According to PBEsol, AlB2P3 [P3m1, #156] has an electronic DOS in a window of about ±0.4 eV centered on the Fermi energy of 0.114 states/eV per atom.

According to r²SCAN+SOC, Sr_Ba in Ba2LaPd4Sn3 [C222, #21] (1-in-6 replacement) has an electronic DOS in a window of about ±0.4 eV centered on the Fermi energy of 0.568 states/eV per atom.

At the optB88-vdW level, CaIrNiP2 [I-4m2, #119] (remark: without LO-TO splitting) shows an ω_max(Γ) of 352 cm⁻¹.

At the PBEsol level, Cl_Se (site 3 of 3) in a sheet of In4Se3S (1-in-12 replacement) (remark: doubtful) shows a vacuum work function of 4.1 eV.

According to PBEsol, Fe_V (site 1 of 7) in V15Mn [Cmmm, #65] (1-in-30 replacement) has an electronic DOS in a window of about ±0.4 eV centered on the Fermi energy of 1.368 states/eV per atom.

At the r2SCAN level, a neutral Mo vacancy (site 2 of 4) in MoO3 [P1] (32-atom cell, Mo-rich) (remark: doubtful: it includes the strain energy of another functional's geometry) shows a formation energy of 11.8 eV.

According to r2SCAN, WMo3P6Sb2 [Cm, #8] has a mass per unit volume of 7.592 g/cc, a mean nearest-neighbour (NN) spacing of 2.382 Å, a length of lattice vector a of 11.73 Å, a b of 3.222 Å, a c-axis lattice parameter of 10.44 Å and a ∠(a, c) of the conventional cell of 91.96 °.

At the r2SCAN level, neutral V_Cd (site 1 of 3) in Cd5S4Se [R-3m, #166] (supercell of 30 atoms) shows an avg. 1NN radial relaxation around the defect (+ outward, − inward) of 0.132 Å and a maximum displacement of a host atom from its unrelaxed position of 0.138 Å.

According to r2SCAN, neutral V_Mo in NbWMoCo5 [Amm2, #38] (32-atom simulation cell, with respect to the elemental phases) (remark: doubtful) has a formation energy of 1.4 eV.

According to PBEsol, neutral V_N (site 3 of 3) in B5N3P2 [R3m, #160] (40-atom simulation cell, with respect to the elemental phases) has a formation energy of 3.2 eV.

At the HSE12s level, the (001) surface of Ca3MgIn [Cmcm] (10.9 Å film) shows a vacuum work function of 3.1 eV.

According to HSE06, a neutral Zn-on-Au antisite (site 5 of 5) in Au12AgZn3 [P4/mmm] (32-atom cell, from the pure elements) (remark: doubtful: it includes the strain energy of another functional's geometry) has a formation energy of -0.1 eV.

At the r2SCAN level, neutral V_C (next to 6 Ta) in ZrTaC2 [R-3m, #166] (supercell of 32 atoms) shows an avg. 1NN radial relaxation around the defect (+ outward, − inward) of 0.056 Å and a maximum displacement of a host atom from its unrelaxed position of 0.060 Å.

At the SevenNet-l3i5 (machine-learned potential) level, SnGeB4O6F4 [Cm, #8] (remark: doubtful: it includes the strain energy of another functional's geometry) shows a ΔH_mix relative to SnB2O3F2 (P31m) and GeB2O3F2 (P31m) of -0.024 meV/atom.

At the HSE06 level, the SrPd2GaSi(100) surface [P4/nmm, #129] (d_slab = 6.4 Å) shows a computed VBM–CBM gap of 0.0 eV.

At the r2SCAN level, Ta_Nb in NbMoAl6 [C2/m, #12] (1-in-4 replacement) shows an electronic DOS in a window of about ±0.4 eV centered on the Fermi energy of 0.225 states/eV per atom, an electron spin polarization in an energy window around EF of 16.73 %, a total magnetic moment per cell of 2.493 Bohr magnetons and a largest local spin magnetic moment μ_spin of 0.530 Bohr magnetons.

At the LDA level, neutral O_i in HfIrRh2 [P4/mmm, #123] (32-atom simulation cell, with respect to the elemental phases) shows a formation energy of -0.9 eV.

According to r²SCAN+rVV10, CsFeCl4 [Pnma] has a largest local spin magnetic moment μ_spin of 3.885 Bohr magnetons.

According to PBEsol, the VCr2Mn(100) surface [I4/mmm, #139] (d_slab = 8.0 Å) has a surface energy per unit area of 3.4 J m-2.

According to r2SCAN, O_N (site 6 of 6) in Ti6HfCN6 [R3m, #160] (with 16.7% oxygen) has an electronic DOS in a window of about ±0.4 eV centered on the Fermi energy of 0.417 states/eV per atom.

According to optB88-vdW, neutral Pd_Mg in MgPd4In3 [I4/mmm, #139] (supercell of 32 atoms) has an electronic DOS in a window of about ±0.4 eV centered on the Fermi energy of 0.360 states/eV per atom.

According to PBEsol, Ta substituting for Pb in rock-salt PbSe [Fm-3m] (1 in 16) (remark: doubtful) has a substitutional energy of 2.1 eV.

At the HSE06 level, Ta3W [R-3m, #166] shows an electronic DOS in a window of about ±0.4 eV centered on the Fermi energy of 0.895 states/eV per atom.

At the r²SCAN+D3(BJ) level, neutral S_Sn (site 2 of 2) in Nb2Sn2S7Se [P3m1, #156] (36-atom simulation cell, with respect to the elemental phases) shows a formation energy of 3.0 eV.

According to PET-OMAD-S (machine-learned potential), TaNbS4 [I41md] has a V/N of 20 Å^3/atom.

At the HSE06 level, Al substituting for Cd in Pb3CdSeTe3 [Pmmm] (1 in 4) shows a computed energy gap between occupied and unoccupied states of 0.000 eV.

According to PBEsol, the YPd2ZnGa2(11-20) surface [P-3m1, #164] (d_slab = 6.4 Å) has a surface energy per unit area of 1.4 J m-2.

According to PET-OMat-S (machine-learned potential), neutral V_Mo (site 1 of 2) in Ta3Mo2Cr3N4 [P4mm, #99] (48-atom simulation cell, with respect to the elemental phases) has a formation energy of 2.7 eV.

At the r2SCAN level, neutral Te_Sr (next to 2 Bi and 4 Te) in Sr4BiTe3 [Pm-3m, #221] (32-atom simulation cell, with respect to the elemental phases) shows a formation energy of 3.9 eV.

According to PBEsol, neutral V_Hg (site 3 of 4) in Mg2Hg4Se3Te3 [P1, #1] (36-atom simulation cell, with respect to the elemental phases) (remark: doubtful) has a formation energy of 1.7 eV.

At the r2SCAN level, a neutral H interstitial in La6SiP2Se3 [C2/m] (36-atom cell) shows an electronic DOS in a window of about ±0.4 eV centered on the Fermi energy of 0.343 states/eV per atom.

At the PBEsol level, the Ag5Ga4(110) surface [I4/mmm, #139] (d_slab = 7.0 Å) shows a surface energy per unit area of 0.6 J m-2.